compound	case	theory	remark	result
isolated system of one neutral carbon atom and one neutral rubidium atom	lowest-energy electronic solution found, interaction potential in units of the bare nucleus–nucleus Coulomb energy	scalar-relativistic r2SCAN	not checked against measurements	screening function (1.5 Å apart) 0.00216; screening function (1.6 Å apart) 0.00146; screening function (1.8 Å apart) 0.000558; screening function (2 Å apart) -0.000473; screening function (2.2 Å apart) -0.00122
the gas-phase dissociation MoHF2 → MoF2 + H	-	ωB97M-V//ωB97X-D3(BJ)	not checked against measurements	bond dissociation energy at 0 K 2.71 eV
amorphous SiO2 with a methylated surface, used as a model of SiOCH, having 2.8 Si-CH3 and 1.4 OH per square nanometer	reaction O-H* + AlHMe2 → O-AlMe2* + H2 (AlHMe2 = hydridodimethylaluminium), supercell area 1.45 nm², p_gas = 10 Pa	transition-state theory on optB88-vdW//r2SCAN+rVV10	r2SCAN+rVV10 missed its lab check on sticking probabilities; one patch of a glass that a learned potential made; the slab may have a lower form	Arrhenius activation energy of the reaction from the adsorbed state (250 °C) 0.28 eV; log10 of the rate constant of the reaction from the adsorbed state in s⁻¹ (250 °C) 10.1; log10 of the reverse rate constant in s⁻¹ (250 °C) -1.2; log10 of the reaction probability per collision (250 °C) 0.0
Ti(CH3)(NH2)Cl3(a) → Ti(CH3)(NH)Cl3(a) + H(a) on TiN(100)-N/Ti	-	rev-vdW-DF2	-	N-H distance in the transition state (breaking bond) 1.42 Å; magnitude of the transition state's imaginary frequency (rigid slab) 1369 cm-1; net Bader charge on the adsorbate in the transition state -1.00 e; zero-point correction to the forward barrier -0.17 eV
magnesium-doped wurtzite ZnO (33.3% of cation sites)	(0001) growth plane, -3% biaxial strain, disorder represented by a single quasi-random Zn32Mg16O48 supercell	HSE06 on r2SCAN+rVV10 geometries	this method missed its lab check	computed band gap (counting any defect levels) 3.31 eV
chlorinated α-Al2O3(0001), with 5.1 terminal Cl and 5.1 bridging OH per nm²	band of the antisymmetric Al-O stretch of OH bonded to three Al (mixed with the skeletal bend at OH bonded to three Al; motion of the slab's own bonds; 7 modes per cell), lateral cell size 1.4 nm²	PBEsol	such values missed their lab check in r2SCAN+rVV10	harmonic wavenumber (intensity-weighted mean) 629 cm-1
amorphous Si3N4 with 4.3 NH2 and 4.3 NH per nm²	reaction N-H* + Ru(tmm)(CO)3 → N-Ru(CO)3(tmm·H)* (Ru(tmm)(CO)3 = tricarbonyl(trimethylenemethane)ruthenium) at a full inhibitor layer of acetylacetone (enol) (bound by Hacac + NH2* → C5H7O2* + NH3; 3.4 per nm²), 1.16 nm² cell	r2SCAN+rVV10	not checked against measurements; from a constrained structure, not a true saddle; its edge-sharing tetrahedra may be unusually reactive; one patch of a glass that a learned potential made; the slab has a lower form	transition-state energy (relative to the separated reactants) 3.45 eV; activation barrier (from the adsorbed state) 3.94 eV; shift of the transition-state energy by the inhibitor (inhibited less uninhibited surface, each at its best site) 3.08 eV
w-GaN with a 180° domain wall on (21-30)	array of kinks spaced 2.5 cells apart on an IDB*, wall moves as the kinks move, -2% equibiaxial strain in the (0001) plane	r2SCAN+rVV10	-	mean bond length of Ga (inside a domain) 1.924 Å; mean bond length of Ga (at the wall) 1.917 Å; mean bond length of Ga (at the moving wall's transition state) 1.913 Å